{"formula": "amorphous form of InGaZnO₄", "case": "In atom (bonded to 5 O; 3.24 Å from the defect) at an O vacancy (charge +2; the missing O was bonded to 2 Ga and 1 Zn; nearest metals Ga at 2.1 Å, Zn at 2.2 Å, Ga at 2.6 Å, Zn at 3.0 Å and In at 3.2 Å)", "xc": "HSE06 on r²SCAN geometries", "remark": "such values missed their lab check, which had only other elements; a learned potential made the glass", "¹¹⁵In C_Q [MHz]": 164}